Nb3Au (Pm-3n, no. 223), vanadium on the niobium site, 4.17% V-doped; DFT (r2SCAN); density of states within about 0.4 eV of the Fermi level: 1.084 states/eV per atom; spin polarisation near the Fermi level: 5.55 %; net spin moment of the cell: 6.212 μB; largest spin moment on one atom: 1.548 μB
SrCa2Ga9 (R-3m, no. 166); SG4; density of states within about 0.4 eV of the Fermi level: 0.416 states/eV per atom
1T-platinum ditelluride, Ti_Pt, 25% Ti-doped; DFT-PBEsol (remark: doubtful: it relaxed to a cell whose proportions differ from the given one's by over 8%); density of states within about 0.4 eV of the Fermi level: 0.433 states/eV per atom
Hf2WSi3C6 (P3m1, no. 156), Ge_Si (site 2 of 3), 1 out of 9; N12; density of states within about 0.4 eV of the Fermi level: 0.213 states/eV per atom
Ba2AgCu (Pmc21, no. 26), Sr_Ba (next to 4 Ag and 3 Cu), 1 out of 16; hybrid DFT (HSE06); density of states within about 0.4 eV of the Fermi level: 0.575 states/eV per atom
iridium monoboride (Pnma, no. 62), (010) facet, 7.7 Å thin film; DFT (LDA); density of states within about 0.4 eV of the Fermi level: 0.306 states/eV per atom
WV3SeTe7 (R3m); rVV10; density of states within about 0.4 eV of the Fermi level: 0.473 states/eV per atom; spin polarisation near the Fermi level: -10.71 %; largest spin moment on one atom: 1.021 μB
LaY2Cu2Al7 (C2/m, no. 12), neutral Cu_i, 36-atom supercell; DFT (r2SCAN); density of states within about 0.4 eV of the Fermi level: 0.354 states/eV per atom
Pd6Au5Al (Immm, no. 71), neutral Vac_Au (site 2 of 3), 24-atom supercell; DFT (LDA); density of states within about 0.4 eV of the Fermi level: 0.530 states/eV per atom
Ti3MoSi4 (Cmc21, no. 36); hybrid DFT (HSE06); density of states within about 0.4 eV of the Fermi level: 0.446 states/eV per atom
SrLaGa2 (P-1, no. 2); vdW-DF2; density of states within about 0.4 eV of the Fermi level: 0.890 states/eV per atom
ordered W0.2Mo0.8N (P-6m2, no. 187), P_N (site 3 of 3), 1 out of 20; hybrid DFT (HSE06); density of states within about 0.4 eV of the Fermi level: 0.409 states/eV per atom
L12-ordered Fe3Pt; vdW-DF2; density of states within about 0.4 eV of the Fermi level: 1.338 states/eV per atom; spin polarisation near the Fermi level: -30.16 %; largest spin moment on one atom: 2.581 μB; vs measured: ordered moment = 2.7 μB (ordered fcc, for Fe)
Rh2Ni2AsP (P4mm), Co substituting for As, 1 in 4; hybrid DFT (HSE06); density of states within about 0.4 eV of the Fermi level: 0.229 states/eV per atom; spin polarisation near the Fermi level: -20.85 %; net spin moment of the cell: 4.31 μB; largest spin moment on one atom: 2.616 μB
LaRuSn (C2/m, no. 12); HSEsol; density of states within about 0.4 eV of the Fermi level: 0.338 states/eV per atom
ordered SrAl0.25In0.75 (Pm, no. 6); DFT-PBEsol; density of states within about 0.4 eV of the Fermi level: 0.578 states/eV per atom; highest zone-centre vibration of the computed cell: 243.6 cm⁻¹